Simulation summary

Task: estimate the RPBE on r2SCAN geometries result for a substitutional Ni impurity at the W site (NiW) in tungsten mononitride (WN) (Pm-3m, No. 221) (remark: not checked against measurements).
Answer: heat of solution of nickel (references: bulk Ni and bulk W) 2.31 eV

Q: What does PBE0-D3(BJ) on r2SCAN+rVV10 geometries give for one Ar atom in Si3N4 (amorphous) (min.-energy site, 1 cell, d(center–nearest atom) = 2.69 Å in pristine glass, min. contact d(Ar···N) = 2.77 Å) (remark: not checked against measurements; a learned potential made the glass)?
A: The E_sol (vs. free gas, < 0 if bound) is 0.87 eV.

Task: estimate the DFT-r2SCAN result for Si on W's site in WC (P-6m2) (rich limits set by the pure elements or spontaneous vacancies, ignoring other compounds) (remark: not checked against measurements).
Answer: solution energy of Si under W-rich conditions, relative to bulk Si 4.47 eV and solution energy of Si under C-rich conditions, relative to bulk Si 4.01 eV

Q: What does DFT-r2SCAN give for an extra Cu atom in amorphous Ru72B28 (relaxed from the largest voids, mean over sites) (remark: not checked against measurements; a learned potential made the glass)?
A: The heat of solution relative to bulk Cu is 1.03 eV and the E_sol at the TS of the minimum-barrier hop (vs. bulk Cu) is 2.72 eV.

Task: estimate the RPBE on rescaled r2SCAN geometries result for C at a vacancy trap on the Al sublattice of trinickel aluminide (Ni3Al) (Pm-3m, No. 221) (vacancy creation plus C insertion beside 6 Ni, CH4 dissociating to supply C and give off H2, removed Al at the pure element's chemical potential) (remark: not checked against measurements; run without spin, though r2SCAN would give the crystal moments).
Answer: heat of solution without zero-point correction 4.45 eV and ZPE-corrected solution energy (ZPE from r2SCAN) 3.93 eV

Task: estimate the optB86b-vdW on r2SCAN geometries result for Mo on Si's site in TiSi2 (Fddd) (remark: not checked against measurements).
Answer: heat of solution of molybdenum (references: bulk Mo and bulk Si) 1.67 eV

Task: estimate the r2SCAN on r2SCAN+rVV10 geometries result for one H2O molecule in amorphous TiO2 (at one cell's lowest site, centred 1.9 Å from the nearest atom of the undisturbed glass, closest contact H to O 1.45 Å) (remark: not checked against measurements; a learned potential made the glass; for the intact gas, which may also react with the glass).
Answer: E_sol (vs. free gas, < 0 if bound) -0.42 eV

Q: What does r2SCAN+rVV10 on rescaled r2SCAN geometries give for C at a vacancy trap site in tantalum (Ta) (Im-3m, No. 229) (relative to the vacancy-free host, C adjacent to 6 Ta, CH4 as C source and H2 as by-product) (remark: not checked against measurements)?
A: The heat of solution without zero-point correction is 2.72 eV and the ZPE-corrected solution energy (ZPE from r2SCAN) is 2.17 eV.